{"compound": "silicon", "space_group": "Fd-3m", "system": "interstitial Na at the perfect screw dislocation, Burgers vector 1/2⟨110⟩, line along ⟨110⟩, core structure: glide set, reconstructed with a double period, one defect per 15.4 Å of line", "method": "r2SCAN", "dNN(Na), bulk, q = +1 [Å]": 2.51, "Löwdin atomic charge on Na in the bulk (q = +1) [e]": 0.76}